Calculated properties

* InAgGeO4 [No. 82], O_i^{×} center, 28-atom supercell, elemental reference states: r²SCAN formation energy 1.23 eV
* TiNbZn4 [F-43m], neutral Zn vacancy, 24-atom cell, from the pure elements: r²SCAN formation energy 1.87 eV
* CaFeSbO5 [C2/c], neutral Ca vacancy, 32-atom cell, from the pure elements: GGA-PBEsol formation energy 7.66 eV
* ScMn4Al8 [I4/mmm], neutral Al vacancy (14-fold site), 26-atom cell, from the pure elements: SevenNet-0 (machine-learned potential) formation energy 1.33 eV
* Sc6SnSe5 [C2/m], neutral Sn-on-Se antisite (site 1 of 3), 36-atom cell, from the pure elements: BEEF-vdW (remark: doubtful: it includes the strain energy of another functional's geometry) formation energy 2.10 eV
* SnZrS4 [No. 12], O_i^{×} center, 36-atom supercell, elemental reference states: LDA (remark: doubtful: it includes the strain energy of another functional's geometry) formation energy -1.63 eV
* Ga5In3P7As [No. 8], P_Ga^{×} center (site 2 of 5), 32-atom supercell, elemental reference states: GGA-PBEsol (remark: doubtful: it relaxed to a cell whose proportions differ from the given one's by over 8%) formation energy 2.02 eV
* Y6As3TeS2 [No. 12], V_S^{×} center, 36-atom supercell, elemental reference states: r²SCAN formation energy 4.94 eV